Simulation summary

Task: estimate the DFT-r2SCAN result for a neutral Tl-on-Te antisite (site 2 of 4) in Tl2SnTe5 [Fmmm] (32-atom cell, from the pure elements) (remark: doubtful).
Answer: energy of formation 0.06 eV

Q: What does DFT-PBEsol give for In at the Mg position (InMg) in karrooite (MgTi2O5) (1 in 6)?
A: The energy of substitution is 3.81 eV.

Q: What does DFT-r2SCAN give for a Si substitutional (SiNi) in hexagonal close-packed Ni (1 in 36)?
A: The energy of substitution is -1.54 eV.

Q: What does DFT (LDA) give for Bi substituting for Zr (next to 6 Te) in Zr3Se2Te4 [P-3m1] (1 in 12) (remark: doubtful: it includes the strain energy of another functional's geometry)?
A: The energy of substitution is 3.37 eV.

Task: estimate the DFT-PBEsol result for YNi2Zn4 [I4/mmm] (remark: without LO-TO splitting).
Answer: highest optical phonon frequency at Γ 262 cm-1

Q: What does r²SCAN+rVV10 give for Ti2RuNiSb2 (110) [I-42d] (6.3 Å film)?
A: The surface energy γ is 1.96 J m-2.

Q: What does revTPSS give for Ca2CrN3 (100) [P-1] (4.7 Å film)?
A: The EA is 1.75 eV.

Q: What does DFT (LDA) give for Cs2Te3 (100) [Immm] (8.8 Å film)?
A: The ionization energy is 3.53 eV.